Computed values

1. WMo6 (space group C2/m, monoclinic), -0.8% biaxial strain in the (001) plane: r²SCAN d_max from W to its first coordination shell 2.758 Å, strain perpendicular to the (001) plane 0.800 %
2. C18H12AuS12 (space group P-1, triclinic): HSE06+D3(BJ) DOS within ~0.4 eV of EF 0.074 states/eV per atom
3. TiNbNi2Cu2 (space group P-3m1), on the lattice of TiNbNi2Zn2: r²SCAN DOS within ~0.2 eV of EF 0.932 states/eV per atom
4. Ti4CoCu (space group P4/mmm, tetragonal), -1% biaxial strain in the (110) plane: PET-OMat-S (machine-learned potential) volume per atom 14.7 Å3/atom
5. BaLaNO (space group R3m), -2.4% biaxial strain in the (0001) plane: r²SCAN volume per atom 19.3 Å3/atom
6. Na3LiGa4C4 (space group P-6m2): PET-OMAD-S (machine-learned potential) elastic tensor component C44 5.04 GPa, ν (Hill average) 0.321
7. gallium mononitride (space group Fmm2, orthorhombic): AFQMC cohesive energy 4.177 eV/atom [measured: GaN (wurtzite, P63mc): cohesive energy = 4.48 eV per atom]
8. RuNi2Ge4 (space group R-3m, rhombohedral): GAM volume per atom 15.4 Å3/atom
9. Ti3TaC3 (space group Cmcm, orthorhombic): MACE-MPA-0 (machine-learned potential) ΔHf -0.79 eV/atom
10. WTi2IrO8 (space group Cmm2, orthorhombic): PBEsol+DMFT largest screened d-shell local moment in the paramagnetic phase 0.060 Bohr magnetons, max. instantaneous d moment 1.182 Bohr magnetons, mass enhancement m*/m 1.022
11. lutetium orthoarsenate (space group P4/nbm, tetragonal): HSE calculated energy gap 5.04 eV
12. C3H7NO2 (space group P-1), at 1 GPa: r2SCAN+D3(BJ)-ATM conduction-band effective mass 2.59 m0
13. Cd4S3Se (space group Pmc21): GGA-PBEsol ΔHf -0.60 eV/atom
14. Ca2ZnWO6 (space group I4/m, tetragonal): GGA-PBEsol ΔHf -2.52 eV/atom
15. Ga4NAs3 (space group Cm, monoclinic): r²SCAN volume per atom 19.5 Å3/atom
16. WFe4 (space group I4/m, tetragonal): PET-OMat-S (machine-learned potential) ΔHf 0.11 eV/atom